Calculations on monoclinic Sc₆NiRu₂Ir₃ in C2/m, No. 12 (+1% [010] uniaxial strain) with CHGNet 0.3.0 (machine-learned potential) yield a mean atomic volume of 16.6 Å³ per atom. With OFR2, we obtain for trigonal WIr₂Si₂ in P3̄m1, No. 164 a mean atomic volume of 14.8 Å³ per atom. With PBEsol, we obtain for orthorhombic LaRu₂Ge₂N in Fmmm, No. 69 a mean atomic volume of 17.1 Å³ per atom. Calculations on orthorhombic AuZn in Pmma, No. 51 with HSE12 (remark: doubtful) yield a density of states within about 0.4 eV of the Fermi energy of 0.191 states/eV per atom and an ω_max(Γ) of the simulation cell of 169.7 cm⁻¹. With PBEsol, we obtain for Pb2MgSnTe4 in R3m (-1% biaxial strain in the (11-20) plane) an E_strained − E_unstrained of 1.639 meV per atom and an average of the two in-plane principal stresses (tension taken as positive) of -0.861 GPa. Calculations on orthorhombic gallium(II) sulfide in Pnnm, No. 58 with PBEsol+D3(BJ) (remark: doubtful: it relaxed to a cell whose proportions differ from the given one's by over 8%) yield a calculated Eg^dir of 1.811 eV. In the lab, GaS (hexagonal layered, P63/mmc) shows a smallest direct gap of 3.1 eV. With r²SCAN0, we obtain for monoclinic Ga₃AlSbP₃ in Pm, No. 6 a calculated bandgap of 1.83 eV. Calculations on orthorhombic BeMg₂ZnSeTe₃ in Amm2, No. 38 with PBEsol yield a bulk modulus B0 of 47 GPa. Calculations on NbNiGe in P4/nmm with PBEsol yield a density of states within about 0.4 eV of the Fermi energy of 0.729 states/eV per atom and an ω_max(Γ) of the simulation cell of 310.1 cm⁻¹. Calculations on orthorhombic CaLaIrZn in Amm2, No. 38 with r2SCAN yield an electron-phonon coupling strength λ of 0.376 and an electron mean free path λ (300 K) of 5.506 nm. With PBEsol, we obtain for cubic ScAgCuIn in F4̄3m, No. 216 a density of states within about 0.2 eV of the Fermi energy of 0.383 states/eV per atom, a mean Fermi speed of 6.176 10⁵ m/s, an isotropic shear modulus μ (Hill approximation) of 36.42 GPa, a Hill-averaged Young's modulus of 97.95 GPa, an elastic modulus C11 of 124.3 GPa and an elastic modulus C12 of 95.47 GPa. With r2SCAN, we obtain for orthorhombic Nb₂Pd₃ in Immm, No. 71 (+1.5% [010] uniaxial strain) a mean atomic volume of 15.9 Å³ per atom. Calculations on rhombohedral ScAlNAs in R3m, No. 160 with HISS (remark: doubtful) yield a calculated bandgap of 0.24 eV. With MACE-MPA-0 (machine-learned potential), we obtain for monoclinic Na₂LuScSeS₃ in Pm, No. 6 a lowest zone-center optical phonon frequency (negative if imaginary) of 82.78 cm⁻¹. Calculations on tetragonal In₂SiO in I4̄2d, No. 122 with HSE06 yield a density of states within about 0.2 eV of the Fermi energy of 0.064 states/eV per atom, an isotropic shear modulus μ (Hill approximation) of 22.69 GPa, a Hill-averaged Young's modulus of 61.85 GPa, an elastic modulus C11 of 84.49 GPa, an elastic modulus C12 of 70.75 GPa and an elastic modulus C13 of 64.52 GPa. With HSE06, we obtain for orthorhombic La₂Pd₂Ge in Immm, No. 71 a density of states within about 0.2 eV of the Fermi energy of 0.237 states/eV per atom.